Calculated properties

amorphous In-Ga-O with In:Ga = 1:1, In atom (bonded to 5 O; 3.67 Å from the defect) at an O vacancy holding one H (charge +1; as H on metal; the missing O was bonded to 2 In and 1 Ga; nearest metals Ga at 1.7 Å, In at 2.2 Å, In at 2.3 Å, In at 3.6 Å and In at 3.7 Å) by DFT (r2SCAN) (remark: such values missed their lab check, which had only other elements; a learned potential made the glass) => nuclear quadrupole interaction constant C_Q(¹¹⁵In) -187 MHz, electric field gradient asymmetry parameter 0.81
Ir_5 adsorbed on a 2D h-BN monolayer, lowest-energy geometry found, no chemical reaction with the support by rev-vdW-DF2 (remark: the same calculation in r2SCAN+rVV10 missed its lab check) => energy per atom to break the cluster up completely into isolated adatoms on the surface 2.95 eV
amorphous In-Ga-O with In:Ga = 3:1, In atom (neighbours O at 2.09, 2.09, 2.15, 2.17 and 2.19 Å; H at 1.92 Å; nearest metal In at 3.02 Å; 1.92 Å from the defect) at interstitial H (charge -1; as H on metal; nearest metals In at 1.9 Å, In at 1.9 Å, In at 2.4 Å, In at 3.1 Å and In at 3.2 Å) by DFT (r2SCAN) (remark: such values missed their lab check, which had only other elements; a learned potential made the glass; usually not the lowest form at this charge) => nuclear quadrupole interaction constant C_Q(¹¹⁵In) -143 MHz, electric field gradient asymmetry parameter 0.52
hexagonal WC (tungsten carbide) (P-6m2), one Br atom captured by the W monovacancy, Br coordination: 6 C + 2 W by DFT (r2SCAN) => lowest of the three local vibrational mode energies of Br (host atoms fixed) 14 meV, energy quantum of the second-highest of the three localised bromine vibrations with the host held fixed 18 meV, highest vibrational mode energy ħω of Br (host atoms fixed) 22 meV
clean Cu(111), Co atom (bonded to 5 C, and to Cu of the surface; one of 2 alike) of intact adsorbed Co2(CO)8, adsorbate coverage of 1.14 per nm² by r2SCAN+rVV10 (remark: at best metastable, as a reacted form is lower) => smallest bonded Co–C distance 1.76 Å, d_max(Co–C) 1.98 Å, bond length between adsorbate Co and surface Cu 2.65 Å, z coordinate relative to the highest non-hydrogen atom of the slab without adsorbate 2.3 Å
cleavage of the Si-N bond of SiF3-N(SiH3)2, a cluster model of Si3N4, by ethanoic acid in aqueous solution, 3 additional explicit waters, etchant concentration 1 mol/L, associative mechanism, alternative to the lowest-energy path located by PBE0-D3(BJ)/SMD//B3LYP-D4 (remark: this method missed its lab check; rough, as a constrained structure stands in for a saddle; ωB97M-V's Si-N barriers are far below those from measured etch rates) => effective activation Gibbs energy at 25 °C (maximum rise above the lowest preceding minimum, reactants included) 46.6 kJ mol⁻¹
hydroxylated (-111) surface of monoclinic HfO2 (2.3 terminal OH/nm², 2.3 bridging OH/nm², 2.3 H2O/nm²), N atom (bonded to 2 C and Hf; one of 3 alike) of intact adsorbed Hf(NEtMe)4, adsorbate coverage of 0.76 per nm² by HSE06 ΔSCF on r2SCAN+rVV10 geometries (remark: not checked against measurements; at best metastable, as a reacted form is lower; a bond of the surface opens) => nitrogen 1s core-level shift (CLS) from the N site with 2 C and one Hf as nearest neighbours in an isolated Hf(NEtMe)4 molecule -0.63 eV
dimerized Si(100) slab (2×1 reconstruction, one terminal H per dimer atom), band of the bend of SiH bonded to three Si (8 modes per cell) at the reacting site before the step Si-H* + Hf(OMe)4 → Si-Hf(OMe)3* + MeOH, lateral cell size 1.2 nm² by rev-vdW-DF2 (remark: not checked against measurements) => IR band intensity per simulation cell (electric field along the surface normal) 0.8 km/mol